Computed values

Within PBEsol, ScAg$_8$(1 0 0) surface [I4/mmm] (slab thickness = 8.6 Å) is found to have a work function of 4.4 eV.

Ag$_2$Cu$_7$(11$\bar{2}$0) surface [R$\bar{3}$] (slab thickness = 6.8 Å) was studied in PBEsol (remark: doubtful: the k-mesh, or the interpolation on it, may be too coarse), where its work function equals 4.6 eV.

The (110) surface of Y5Pd4Ga [P4/mmm] (7.4 Å film) was studied in PBEsol, where its work function equals 3.4 eV.

Within PBEsol, Zr$_4$NiS$_8$(1 0 0) surface [C2/m] (slab thickness = 12.5 Å) is found to have a work function of 3.9 eV.

Within r²SCAN+SOC, the (101) surface of CaSc2Pt3 [P4/mmm] (12.4 Å film) is found to have a work function of 3.4 eV.

Mg$_4$In$_4$Sn(0 0 1) surface [I4/mmm] (slab thickness = 6.6 Å) was studied in HSE06 (remark: doubtful), where its work function equals 4.0 eV.

TiCoAl(1 0 0) surface [I4mm] (slab thickness = 8.5 Å) was studied in r²SCAN, where its work function equals 3.9 eV.

Within r²SCAN+rVV10, FePd$_8$(1 1 0) surface [I4/mmm] (slab thickness = 11.6 Å) is found to have a work function of 5.0 eV.

Within WC, a film with its surfaces parallel to the (110) planes of LuCd (thickness ~13 Å, In replacing the outermost Cd atoms) is found to have a work function of 3.7 eV.

Within r²SCAN, a film with its surfaces parallel to the (010) planes of IrNiO$_4$ (approximately 12 Å in thickness, {110}-oriented in the parent tetragonal frame, nitrogen in place of the outermost oxygen) (remark: doubtful) is found to have a work function of 5.7 eV.

Ti$_5$Ru$_3$(1 1 0) surface [P4/mmm] (slab thickness = 4.3 Å) was studied in r²SCAN+SOC, where its work function equals 4.2 eV.

Ta$_2$W$_5$(0001) surface [R$\bar{3}$m] (slab thickness = 19.3 Å) was studied in rMS-RPBEl, where its work function equals 4.1 eV.